Simulation summary

## film of Zr3Te(100) on TlInSe2(211)
r2SCAN+rVV10 with HSE06 band edges results
remark: this method failed a lab check: a barrier's change between two metals on one substrate
hole barrier: 0.74 eV

## I41/amd Mo2N(001) on R-3m Y2C(0001)
r2SCAN+rVV10 results
work of separation: 2.95 J/m²
shortest distance across: 2.48 Å
contact potential: -0.31 eV

## film of cubic ZnS(110) on SnO2(100)
r2SCAN+rVV10 with HSE06 band edges results
valence offset (film less substrate): 2.15 eV
conduction offset (film less substrate): 2.70 eV

## largely disordered Sr on amorphous ZrO2 with 7 O/nm² between them
DFT-r2SCAN results
remark: a learned potential made the glass
work function of the parted electrode: 2.919 eV

## film of Lu5Si3 on AlGaAs2(001)
DFT-r2SCAN results
interface energy: -0.36 J/m²

## largely disordered CdMg on top of a-ZrO2, interfacial oxygen 7 nm⁻²
r2SCAN with HSE06 band edges results
remark: a learned potential made the glass; doubtful
hole barrier: 3.842 eV

## ZnS0.6875Te0.3125/Zn0.375Cd0.625S on GaAs(001)
HSE06+SOC results
electron barrier from the first layer into the second: -0.605 eV
hole barrier from the first layer into the second: 1.002 eV
calculated first layer's gap: 2.033 eV
calculated second layer's gap: 2.430 eV

## crystalline Cr3Ir on top of a-Al2O3, interfacial oxygen 7 nm⁻²
DFT-r2SCAN results
remark: a learned potential made the glass; this method failed its lab check
effective work function: 5.394 eV